Simulation summary

Crystal & Symmetry & System & Theory & Remark & Result \\
\hline
Nd2O2Se (neodymium oxyselenide) & P-3m1, No. 164 & biaxial ε_∥ = +1%, (0001) plane & PBE & doubtful & energy relative to the unstrained structure 1.807 meV/atom \\
SnSi11 & P-4m2, No. 115 & biaxial ε_∥ = +2%, (001) plane & GFN1-xTB (tight binding) & - & energy relative to the unstrained structure 6.605 meV/atom; avg. in-plane stress (+ = tension) 2.272 GPa \\
Cu6AlSn & Pmm2, No. 25 & ε_[001] = -1.5%, uniaxial & SevenNet-0 (machine-learned potential) & - & energy relative to the unstrained structure 0.529 meV/atom; applied uniaxial stress (σ > 0 for tension) -0.819 GPa \\
YGaAl2O6 & R32, No. 155 & biaxial ε_∥ = +2%, (0001) plane & SevenNet-l3i5 (machine-learned potential) & - & energy relative to the unstrained structure 9.940 meV/atom; avg. in-plane stress (+ = tension) 7.313 GPa \\
W2MoGeSi5 & Cm, No. 8 & +3% (001) biaxial strain, out-of-plane dimension fixed & PET-OMAD-S (machine-learned potential) & - & energy relative to the unstrained structure 38.30 meV/atom; avg. in-plane stress (+ = tension) 13.91 GPa \\
Cd5S4Se & Cm, No. 8 & biaxial ε_∥ = +2%, (010) plane & PET-OMAD-S (machine-learned potential) & - & energy relative to the unstrained structure 5.429 meV/atom; avg. in-plane stress (+ = tension) 1.716 GPa \\
α-germanium(IV) nitride & - & ε_[0001] = +1%, uniaxial & PBE & - & energy relative to the unstrained structure 0.991 meV/atom; applied uniaxial stress (σ > 0 for tension) 2.587 GPa \\
Cu2InAlO4 & Imm2, No. 44 & biaxial ε_∥ = -0.5%, (100) plane & SevenNet-0+D3(BJ) (machine-learned potential) & - & energy relative to the unstrained structure 0.633 meV/atom; avg. in-plane stress (+ = tension) -1.704 GPa \\
wurtzite aluminum arsenide & - & biaxial ε_∥ = -1%, (10-10) plane & PBEsol & - & energy relative to the unstrained structure 2.115 meV/atom; avg. in-plane stress (+ = tension) -1.467 GPa \\
MnFePd3Ni3 & P-4m2, No. 115 & ε_[110] = -0.5%, uniaxial & SevenNet-0 (machine-learned potential) & - & energy relative to the unstrained structure 0.151 meV/atom; applied uniaxial stress (σ > 0 for tension) -0.741 GPa \\
SiGeC14 & Imm2, No. 44 & biaxial ε_∥ = +0.75%, (100) plane & CHGNet 0.3.0 (machine-learned potential) & - & energy relative to the unstrained structure 1.822 meV/atom; avg. in-plane stress (+ = tension) 5.558 GPa \\
Yb2Ti2O7 (ytterbium titanate) & Fd-3m, No. 227 & biaxial ε_∥ = +4.5%, (001) plane & PET-OMat-S+D3(BJ) (machine-learned potential) & - & energy relative to the unstrained structure 53.16 meV/atom; avg. in-plane stress (+ = tension) 15.68 GPa \\
CdInAlO4 & R3m, No. 160 & ε_[11-20] = -2%, uniaxial & SevenNet-0+D3(BJ) (machine-learned potential) & - & energy relative to the unstrained structure 1.860 meV/atom; applied uniaxial stress (σ > 0 for tension) -2.401 GPa \\
Fe2CoPt3Ni2 & Pmm2, No. 25 & +2.25% [001]/[010] shear strain & MACE-MPA-0 (machine-learned potential) & - & energy relative to the unstrained structure 2.520 meV/atom; shear stress 2.713 GPa \\
Hg2ZnS2Se & P3m1, No. 156 & ε_[1-100] = -2%, uniaxial & Stillinger-Weber (force field) & - & energy relative to the unstrained structure 2.091 meV/atom; applied uniaxial stress (σ > 0 for tension) -1.345 GPa \\
Si2GeSn & Pmm2 & -0.8% biaxial strain in the (001) plane & GFN1-xTB (tight binding) & - & energy relative to the unstrained structure 0.786 meV/atom; avg. in-plane stress (+ = tension) -0.681 GPa \\